(101) face of α-cristobalite (SiO2) bearing 4.9 single silanols (≡Si–OH) per square nanometre, reaction O-H* + O-Ta(NMe2)4* → (O)2Ta(NMe2)3* + HNMe2 (later ligand exchange; following O-H* + Ta(NMe2)5 → O-Ta(NMe2)4* + HNMe2; the grafted Ta is bonded to one O of the surface), 1.63 nm² cell by HSE06-D3(BJ)//r2SCAN+rVV10 (remark: not checked against measurements) => energy of the separated products relative to the initial state -0.27 eV, ΔE_rxn to the separated products at the best site found -0.35 eV, reaction energy to the adsorbed products, before desorption -0.79 eV, energy of desorption of the volatile reaction product 0.53 eV